First-principles data

Task: estimate the RPBE result for CsRbPdBiAs (Amm2) (remark: doubtful: it includes the strain energy of another functional's geometry).
Answer: ΔH_mix relative to Cs2PdBiAs (Amm2) and Rb2PdBiAs (Amm2) -0.126 meV per atom